YF3 (111)/Pd (111) interface / r²SCAN+rVV10 with HSE06 band edges / φ_Bn 4.87 eV
I4/mcm TiSb2(101) on P-4m2 AlGaAs2(112) [zincblende (110)] / r²SCAN+rVV10 with HSE06 band edges (remark: this method failed a lab check: a barrier's change between two metals on one substrate) / φ_Bn 0.94 eV / φ_Bp 0.81 eV